When a Hf atom (bonded to 3 N and 2 C, and to 2 O of the surface) of intact adsorbed HfCp(NMe2)3 on hydroxylated monoclinic ZrO2(-111), with 4.5 bridging OH per nm² (coverage 0.75 per nm²) is calculated with r2SCAN+rVV10 (remark: partly dissociated, with a bond stretched by over 18%; at best metastable, as a reacted form is lower; a bond of the surface opens), the shortest Hf–N bond length is 2.11 Å, the max. Hf-N bond distance is 2.23 Å, the shortest Hf–C bond length is 2.58 Å, the max. Hf-C bond distance is 2.83 Å, the min. Hf-O bond length (to surface) is 2.09 Å and the d_max(Hf–O) to the surface is 2.34 Å.